Calculated properties

## tetragonal LiRbSe in P4/nmm
HSE06 hybrid DFT results
computed minimum direct band gap: 3.44 eV
computed E$_{gap}$ with SO coupling: 3.24 eV